Task: estimate the DFT (PBE) result for a sheet of CdCoBr4 (+1% biaxial strain in its plane).
Answer: mean NN distance 2.658 Å, z$_{max}$ − z$_{min}$ of the atomic positions 2.989 Å, smallest first-neighbour distance of cadmium 2.799 Å and maximum distance from Cd to its first-shell neighbors 2.817 Å

Q: What does DFT (LDA) give for a free-standing 2D crystal of Ba$_{2}$SnGeSe$_{4}$ (lattice fixed to that of Ba$_{2}$SnGeS$_{4}$)?
A: The mean NN distance is 2.804 Å, the z$_{max}$ − z$_{min}$ of the atomic positions is 9.298 Å and the mean first-shell distance ⟨R⟩ for the Se site is 2.971 Å.